Calculated properties

ordered MoS₁.₅Se₀.₅ [P2₁/m], +1% uniaxial strain along [010] / PBE+D3(BJ) (remark: doubtful) / electron band mass: 0.88 m_e
W₂MoS₃Se₃, two-dimensional (2D) nanosheet, +2% biaxial strain in its plane / GLLB-SC / electron band mass: 0.36 m_e